crystal & space group & functional & result & experiment \\
\hline
LiZrCl₄ & P2/m & HSE06+D3 & calculated smallest direct gap 1.50 eV; ρ_calc 3.06 g/cm3; formation energy ΔEcp relative to the most competing phases 24 meV/atom & - \\
chalcopyrite-type zinc tin antimonide & - & r2SCAN+rVV10 & calculated smallest direct gap 0.21 eV & band gap 0.4 eV (chalcopyrite, 298 K) \\
CsK₂P₁₁ & R32 & DFT-HSE06 & calculated smallest direct gap 2.77 eV & - \\
GaB₂F₇ & P1 & r2SCAN+D4 & calculated smallest direct gap 5.97 eV & - \\
antifluorite Mg2Ge & Fm-3m & DFT-HSE06 & calculated smallest direct gap 1.71 eV; ρ_calc 3.10 g/cm3; formation energy ΔEcp relative to the most competing phases -74 meV/atom & smallest direct gap 1.64 eV (antifluorite, E0 transition at k = 0, tentative assignment, electroreflectance), density 3.09 g/cm³ (cubic) \\
CsGeIBr2 & Cmcm & DFT-HSE06 & calculated smallest direct gap 1.07 eV; calculated band gap including spin-orbit coupling 1.01 eV & - \\
CdTaSbO₆ & P312 & DFT-HSE06 & calculated smallest direct gap 4.54 eV; ρ_calc 7.29 g/cm3; formation energy ΔEcp relative to the most competing phases 54 meV/atom & - \\
Cs2AuP & Cmcm & DFT-HSE06 & calculated smallest direct gap 1.37 eV & - \\
LuAgTe₂ & P3m1 & DFT-HSE06 & calculated smallest direct gap 2.48 eV & - \\
ScOI (scandium oxyiodide) & C2/m & DFT-HSE06 & calculated smallest direct gap 3.31 eV & - \\
Mg₂ZnF₆ & P4₂/mnm & DFT-HSE06 & calculated smallest direct gap 8.27 eV & - \\
K₄Li₃Be₃(BF₄)F₁₂ & P4̄3n & DFT-HSE06 & calculated smallest direct gap 9.12 eV & - \\
rhombohedral KIO3 & R3m & DFT-HSE06 & calculated smallest direct gap 3.63 eV; calculated band gap including spin-orbit coupling 3.44 eV & KIO3 (P1): optical gap 4.02 eV (single crystal, 298 K, optical absorption edge) \\
TlScOF₂ & P4/mmm & DFT-HSE06 & calculated smallest direct gap 3.98 eV & - \\
Al4CO4 & Cmc21 & DFT-HSE06 & calculated smallest direct gap 5.30 eV; ρ_calc 2.74 g/cm3; formation energy ΔEcp relative to the most competing phases -14 meV/atom & - \\
ordered Sn₀.₅Ge₀.₅F₂ & P2/c & DFT-HSE06 & calculated smallest direct gap 4.67 eV & - \\